When zinc blende AlN with Sc on 8.33% of the cation sites (stress-free, one quasi-random Al44Sc4N48 cell) is calculated with LDA (remark: not checked against measurements), the ΔE relative to wurtzite is 57.0 meV per formula unit.

When h-BN-like Ga0.75Sc0.25N with 12.5% B substitution on the cation sublattice, layers constrained to be planar (zero external stress, random alloy modelled by one Ga30Sc12B6N48 SQS) is calculated with HSE06 on r2SCAN+rVV10 geometries (remark: not checked against measurements), the ΔE relative to wurtzite is 258.4 meV per formula unit.

We ran PBEsol on Gd-doped rocksalt Al0.67Sc0.33N with 8.33% of the cation sites substituted (zero external stress, random alloy modelled by one Al28Sc16Gd4N48 SQS) (remark: the same calculation in r2SCAN+rVV10 missed its lab check) and found that its ΔE relative to wurtzite is 86.2 meV per formula unit.

We ran r2SCAN+rVV10 on zinc blende AlN with Zn on 33.3% of the cation sites and V on 16.7% of the cation sites (stress-free, one quasi-random Al24Zn16V8N48 cell) (remark: not checked against measurements) and found that its ΔE relative to wurtzite is 8.6 meV per formula unit.

We ran r2SCAN on layered hexagonal (held flat) AlN with Ca on 12.5% of the cation sites and Hf on 12.5% of the cation sites (stress-free, one quasi-random Al36Ca6Hf6N48 cell) (remark: not checked against measurements) and found that its ΔE relative to wurtzite is 175.1 meV per formula unit.

We ran r2SCAN on Be-doped rocksalt ZnO with 8.33% of the cation sites substituted (zero external stress, random alloy modelled by one Zn44Be4O48 SQS) (remark: the same calculation in r2SCAN+rVV10 missed its lab check) and found that its ΔE relative to wurtzite is 263.6 meV per formula unit.

When layered hexagonal (held flat) Zn0.67Mg0.33O with uncompensated vacancies on 2.08% of the O sites (zero external stress, random alloy modelled by one Zn32Mg16O47 SQS) is calculated with r2SCAN+rVV10 (remark: not checked against measurements), the ΔE relative to wurtzite is 46.3 meV per formula unit.

When Ca/Si co-substituted AlN in the layered hexagonal phase, kept flat, with cation-site fractions of 8.33% and 8.33%, respectively (zero external stress, random alloy modelled by one Al40Ca4Si4N48 SQS) is calculated with r2SCAN+rVV10 (remark: not checked against measurements), the ΔE relative to wurtzite is 244.5 meV per formula unit.

When h-BN-like Ga0.75Sc0.25N with 50% Al substitution on the cation sublattice, layers constrained to be planar (zero external stress, random alloy modelled by one Al24Sc12Ga12N48 SQS) is calculated with r2SCAN (remark: not checked against measurements), the ΔE relative to wurtzite is 183.2 meV per formula unit.

When rock salt Al0.83Sc0.17N with Gd on 2.08% of the cation sites (stress-free, one quasi-random Al39Sc8GdN48 cell) is calculated with PBEsol (remark: the same calculation in r2SCAN+rVV10 missed its lab check), the ΔE relative to wurtzite is 147.9 meV per formula unit.

When sphalerite-type AlN with Ca and Si occupying 25% and 25% of the cation sublattice, respectively (zero external stress, random alloy modelled by one Al24Ca12Si12N48 SQS) is calculated with PBEsol (remark: not checked against measurements), the ΔE relative to wurtzite is 108.2 meV per formula unit.

When Al0.75Sc0.25N, layered hexagonal, buckling suppressed by constraint, Hf dopant on 12.5% and compensating V_cation on 4.17% of cation sites (zero external stress, random alloy modelled by one Al28Sc12Hf6N48 SQS) is calculated with LDA (remark: not checked against measurements), the ΔE relative to wurtzite is 29.1 meV per formula unit.